Calculated properties

P replacing Si at the coincidence heterointerface of the tetragonal polymorph of MoSi2, (110) face, and the N-terminated (111) face of TiN, Γ = 1/0.71 atoms/nm², 4:9 interface supercell, twisted by 0.1°, TiN lattice strained 0.9% and 0.6% by DFT (r2SCAN) (remark: not checked against measurements; an idealized interface, with no sites tried inside the TiN) => min E_seg vs. substitutional solute in bulk MoSi2 (E_seg < 0: segregation favored) -0.57 eV
Si-site Cu at the symmetric tilt grain boundary with (114) boundary plane and [1-10] tilt axis in C11b MoSi2, Si substitutional site, 0.7 Å off the boundary plane, 1 solute/0.81 nm² by DFT (r2SCAN) (remark: not checked against measurements) => segregation energy relative to a substitutional site in bulk MoSi2 (negative = favorable segregation) -0.64 eV
Mn on the Mo site at the tetragonal MoSi2(110)/O-terminated α-quartz SiO2(0001) coincidence interface, substitutional on Mo (1.3 Å from the interface plane, one solute per 1.59 nm²), 9:7 commensurate cells, misorientation 19°, SiO2 strains 4.4% and 4% by DFT (r2SCAN) (remark: not checked against measurements; an idealized interface, with no sites tried inside the SiO2; the partner has distorted) => segregation energy relative to a substitutional site in bulk MoSi2 (negative = favorable segregation) -2.01 eV
Cl on the Si site at the tetragonal MoSi2(110)‖bcc Ta(110) coincidence interface, one impurity atom per 1.06 nm², near-coincidence match of 3:7 surface cells, in-plane rotation 24.7°, misfit accommodated by straining the tantalum 1.4% and -3.1% by DFT (r2SCAN) (remark: not checked against measurements; an idealized interface, with no sites tried inside the Ta) => min E_seg vs. substitutional solute in bulk MoSi2 (E_seg < 0: segregation favored) -1.45 eV
B substituted for Si at the coincidence interface of tetragonal MoSi2(110) and the Si-terminated 3C-SiC(111) surface, Γ = 1/0.71 atoms/nm², 4:9 interface supercell, twisted by 0.1°, SiC lattice strained -2% and -2.3% by RPBE (remark: not checked against measurements; an idealized interface, with no sites tried inside the SiC; the solute relaxes over 1 Å off that site) => min E_seg vs. substitutional solute in bulk MoSi2 (E_seg < 0: segregation favored) -0.28 eV
As_Si substitutional defect at the coincidence-site interface of tetragonal-phase MoSi2(110) and Ta-terminated WC-structured TaN(0001), Γ = 1/0.71 atoms/nm², 4:9 interface supercell, twisted by 0.1°, TaN lattice strained 2.8% and 2.5% by DFT (r2SCAN) (remark: not checked against measurements; an idealized interface, with no sites tried inside the TaN) => min E_seg vs. substitutional solute in bulk MoSi2 (E_seg < 0: segregation favored) -0.17 eV
Al substituting for Si at the coincidence interface of tetragonal MoSi2(110) with two sheets of graphene, substituting on the most compressed Si site, one solute atom per 0.71 nm², matched at 4:13 surface cells, rotated by 13.9°, graphene strained by 2.1% and 1.8% by r²SCAN+rVV10 (remark: not checked against measurements; an idealized interface, with no sites tried inside the graphene) => segregation energy relative to a substitutional site in bulk MoSi2 (negative = favorable segregation) 0.18 eV